Crystal	Symmetry	System	Method	Remark	Lattice thermal conductivity perpendicular to the c axis at 300 K [W/mK]	c-axis lattice thermal conductivity κ<sub>L</sub> at 300 K [W/mK]
4H-SiC	P63mc	V on Si's site, 4H polytype, quasi-cubic (k) Si site, charge +1, no free-carrier scattering, 1e20 defects/cm³	r2SCAN + T-matrix and Boltzmann transport	this method missed its lab check on dopants that give free carriers; the defect's scattering is probably a little low	262	224